gas-phase dissociative ionization e⁻ + VO(OiPr)2 → VO(OiPr) + OiPr⁺ (rearranged) + 2 e⁻
functional: PBE0-D3(BJ)//ωB97X-D3(BJ)
remark: not checked against measurements
reaction threshold energy from thermochemistry at 0 K: 9.89 eV

NCO⁻ formation from gaseous Al(NCO)<sub>3</sub> by electron-induced ion-pair dissociation, leaving Al(NCO)<sub>2</sub>⁺
functional: CCSD(T)//ωB97X-D3(BJ)
remark: not checked against measurements
reaction threshold energy from thermochemistry at 0 K: 9.37 eV

gas-phase dissociative ionization e⁻ + SnMe2Br → SnMeBr + CH3⁺ + 2 e⁻
functional: CCSD(T)//ωB97X-D3(BJ)
remark: not checked against measurements
reaction threshold energy from thermochemistry at 0 K: 11.14 eV

gas-phase dissociative electron attachment e⁻ + LaCl3(NHMe2) → LaCl3⁻ + HNMe2
functional: PBE0-D3(BJ)//ωB97X-D3(BJ)
remark: not checked against measurements
reaction threshold energy from thermochemistry at 0 K: -0.03 eV